First-principles data

At the HSE06 at r2SCAN's lattice level, the F–O complex (F_{i}–O_{i}) in zinc-blende SiGe (an ordered alloy, charge -1, Cs symmetry, local vibrational mode: the highest of 7 found about its light atoms, mainly a stretch of Si-O) (remark: the defect has a further local mode, which wasn't calculated) shows a vibrational wavenumber in the harmonic approximation using a cell with 64 sites and a single k point of 956 1/cm.